When the chalcopyrite SnBeAs₂(111) surface is calculated with r2SCAN+rVV10 (remark: may be polar), the surface energy is 1.07 J/m². We ran r2SCAN+U on a neutral O vacancy in Ba3CoSb2O9 (P63/mmc) and found that its vacancy-induced Δμ_tot is 0.00 μ_B.